{"compound": "SrMg15Ta8N24", "space_group": "No. 1", "method": "r²SCANh", "V/N [Å3/atom]": 13.4}
{"compound": "Ca4MgFe8O17", "space_group": "P1", "method": "r²SCAN+U+rVV10", "V/N [Å3/atom]": 11.6}